DFT results

Within B3LYP, PbGe2Si5 (space group Fmm2) is found to have a theoretical bandgap energy of 1.39 eV. Within HSE06 hybrid DFT, YLuSc2Ta4O16 (space group C2) is found to have a theoretical bandgap energy of 5.45 eV. the GaIr₂SiY(100) surface (space group P4/nmm) (4.1 Å thick layer) was studied in HSE06 hybrid DFT, where its theoretical bandgap energy equals 0.00 eV. Within DFT (PBEsol), the Ge₂NiSr(100) surface (space group Cmmm) (8.3 Å thick layer) is found to have a theoretical bandgap energy of 0.00 eV.